DFT results

Crystal; Symmetry; Case; Method; Result
AgAlO₂; P6₃/mmc; +2.4% shear strain between [11-20] and [1-100]; r²SCAN; electron effective mass 0.52 m_e
IrNi₁₁; P-62m; -; PBEsol; theoretical E_gap 0.00 eV
AgCd₂GaTe₄; Pm; -; r²SCAN; cell volume per atom 33.3 A^3/atom
Pd₃Pt₉Al₄; Amm2; -; PBEsol; density of states N(E) averaged over approximately E_F ± 0.4 eV 0.572 states/eV per atom